- hexagonal Nb3VC2N2 (space group P-6m2, hexagonal): PBE near-Fermi-level density of states (DOS, window half-width ≈ 0.2 eV) 0.503 states/eV per atom
- alpha-quartz SiO2 (space group P3221), N substituting for O, 5.56% N: PBEsol total spin magnetic moment of the cell 1 μB